formula; symmetry; system; functional; surface energy [J/m²]
Ag2In3 (10-10) surface; P-3m1, No. 164; film 8.3 angstroms in thickness; PBE; 0.53